DFT results

Ba2Au6GaBi [No. 12] | r2SCAN meta-GGA | volume: 26.5 A^3/atom